First-principles data

formula & symmetry & method & mean electron effective mass [m_e] \\
\hline
cubic Tm$_{2}$HgSe$_{4}$ & No. 227 & r2SCAN+rVV10 & 0.08 \\
C14H14AgN5O3 & P2/c & r2SCAN+rVV10 & 5.20 \\
CaPu2Br6 & C2/m & r2SCAN+rVV10 & 0.65 \\
Ba3U2O7 & C2 & r2SCAN+U & 1.10 \\
rhombohedral LaY$_{2}$ScS$_{6}$ & No. 146 & r2SCAN+rVV10 & 1.70 \\
monoclinic Ca$_{3}$Co$_{2}$O$_{7}$ & No. 9 & r2SCAN+U & 4.80 \\
tetragonal In$_{2}$IrO$_{6}$ & No. 136 & DFT (r2SCAN) & 2.90 \\
Na2HfSe2S & C2/m & DFT (r2SCAN) & 0.69 \\
triclinic C$_{10}$H$_{26}$IKN$_{2}$O$_{6}$ & No. 2 & r2SCAN+rVV10 & 3.90 \\
Na3FeSe3 & P21/c & DFT (r2SCAN) & 18.00 \\
orthorhombic Pb$_{2}$Mn$_{2}$O$_{5}$ & No. 62 & r2SCAN+U & 0.78 \\
Al4TiO8 & C2/m & DFT (r2SCAN) & 2.30 \\